Calculations on the aqueous equilibrium [Cu(C2H7NO)(H2O)2]⁺ ⇌ [Cu(C2H7NO)(OH)] + H2O + H⁺ (ligand, in any protonation state: ethanolamine) with DLPNO-CCSD(T)/CBS//B3LYP-D4 plus ωB97M-V/SMD solvation with no outer waters and a literature proton hydration energy (remark: the same calculation in ωB97M-V/SMD missed its lab check; the method's mean absolute error on like measurements is 4.4 log units) yield an acid ionization constant (pK_a) at 25 °C of 4.7. Calculations on the (101) twin boundary in β-Ga2O3 with r²SCAN yield a maximum interstitial hole radius (hole center to nearest nucleus) of 1.97 Å. Calculations on Fe on Mg's site in rutile MgF2 (P42/mnm) with r²SCAN with HSE06 band edges (remark: a further charge may be stable; this method missed its lab check) yield a q_min (lowest stable charge state) of -1 e. With r²SCAN, we obtain for an O atom (bonded to 1 In and 3 Zn; 3.01 Å from the defect) at an O vacancy holding two H (charge +2; as one H on metal and a hydroxyl; the missing O was bonded to 2 In and 2 Zn; nearest metals Zn at 1.8 Å, Zn at 2.3 Å, In at 2.5 Å, In at 2.6 Å and Zn at 2.8 Å) in amorphous In-Zn mixed oxide with a molar In-to-Zn ratio of 1:3 (remark: not checked against measurements; a learned potential made the glass; without the cell's charged background, about 0.2 eV higher per unit of positive charge; with the core hole its sign may differ) an O 1s XPS binding energy shift (initial-state approximation) referenced to the mean of all O sites in the defect-free film of 0.03 eV and an initial-state O 1s core-level binding energy shift relative to the same atom in the defect-free structure of 0.11 eV. With r²SCAN+rVV10, we obtain for a 3-atom Ti cluster on Si(100)-(2×1), with one H on each dimer atom (lowest form found, including any reaction with the surface) (remark: an atom lies within the surface; it reacts with the surface, and a lower structure may well be missing) a minimum Ti-Ti interatomic distance in the cluster of 2.61 Å, a shortest distance to a surface H atom of 1.80 Å, a Hirshfeld-partitioned net spin moment on the supported cluster of 0.0 Bohr magnetons and an adhesion energy relative to the free cluster frozen in its supported geometry (positive = bound) of 9.39 eV. With ωB97X-D3(BJ), we obtain for the gas-phase TaF5···Zn(C2H5)2 adduct formed prior to ligand exchange to Ta(C2H5)F4 and Zn(C2H5)F (singlet) a molar entropy at 298 K and 1 bar referenced to the isolated reactants of -178.4 J/(mol K), a bond length d_Ta–C of the additional bond between the two reacting species of 2.82 Å, a Mayer bond order of the additional Ta–C bond between the two reactants of 0.21 and a Hirshfeld charge of the first reactant fragment of -0.06 e. Calculations on the gas-phase dissociation InH2(SMe)⁺ → InH(SMe) + H⁺ with ωB97M-V//ωB97X-D3(BJ) (remark: not checked against measurements) yield a dissociation energy (T = 0 K) of 8.00 eV. Calculations on an O atom (neighbours Zn at 2.02 Å (which has 4 O), Zn at 2.03 Å (4 O), In at 2.11 Å (3 O), In at 2.38 Å (6 O); 1.67 Å from the defect) at an O vacancy (charge +1; the missing O was bonded to 1 In and 3 Zn; nearest metals Zn at 1.9 Å, Zn at 2.4 Å, In at 2.4 Å, Zn at 2.5 Å and In at 3.3 Å) in amorphous In-Zn mixed oxide with a molar In-to-Zn ratio of 2:1 with HSE06 on r²SCAN geometries (remark: a learned potential made the glass; this form is never the stable one in HSE06) yield a local s spin magnetization inside the PAW sphere of 0.008 electrons and a p spin population ρp inside the atom's PAW sphere of 0.088 electrons.